Calculations on P_Se in ordered SnS1.5Se0.5 (space group No. 156) (substituted fraction x = 1/4) with r²SCAN+D3(BJ) yield a lattice constant a of 3.671 Å, a c lattice constant of 12.16 Å, a mean dopant-site bond length (CN = 3) of 2.610 Å and a volume change per atom of -0.700 %.